[hybrid DFT (HSE06)] LiAgAl2S4 (space group I-4), lattice parameters set to LiAgAl2Se4 values (remark: without LO-TO splitting): highest zone-center phonon frequency = 383 cm⁻¹
[DFT-PBEsol] ordered Hf0.5Zr0.25Ti0.25O2 (space group Cmm2), -1.2% (001) biaxial strain: lowest optical phonon at the zone centre (negative if imaginary) = 69.99 cm⁻¹, mean electronic relative permittivity = 5.585, long-wavelength refractive index (mean over directions) = 2.363
[DFT (r2SCAN)] MgZn2O3 (space group Cmc21): volume = 11.8 Å³ per atom
[AM05] Pd2AsTe (space group P-6m2): formation energy = -0.28 eV per atom
[DFT-PBEsol] SnPb3Ge2Si2 (space group C2): formation energy = 0.26 eV per atom
[HSEsol] Li6AsP (space group P-6m2): calculated smallest direct gap = 2.734 eV
[hybrid DFT (HSE06)] MgIn2Se4 (space group I-42m), +1.6% (110) biaxial strain: strain normal to the (110) plane = -0.588 %
[mBJ] CdGaPSe (space group R3m): hole mass (harmonic mean over directions) = 0.353 m_e
[hybrid DFT (HSE06)] MnCrAlB2 (space group C2/m): bulk modulus = 262 GPa
[DFT (r2SCAN)] Sc6As2PSe3 (space group C2/m): density = 4.741 g/cm³, mean distance to the nearest neighbour = 2.690 Å, lattice constant a = 12.16 Å, lattice constant b = 5.430 Å, lattice constant c = 7.685 Å, β of the conventional cell = 108.3 °
[DFT-PBEsol] Ba2SrIn2AsP3 (space group Cm): bulk modulus = 44 GPa
[HSE12+SOC] Zn4SSeTe2 (space group I-42m): calculated band gap = 1.99 eV